Computed values

compound, case, theory, Hf-O bond length (min) [Å], max. Hf-O bond distance [Å], Hf–C(ads) bond length [Å]
(-111)-oriented monoclinic HfO2 after surface hydroxylation (2.3 × 10¹⁴ terminal and 2.3 × 10¹⁴ bridging OH groups/cm²), "surface Hf atom (bonded to 6 O, and to C of the adsorbate; 1.5 Å below the adsorbate-free surface's top heavy atom) beside intact adsorbed 1,3-dimethylimidazol-2-ylidene, coverage = 0.76/nm2", r2SCAN+rVV10, 2.07, 2.21, 2.49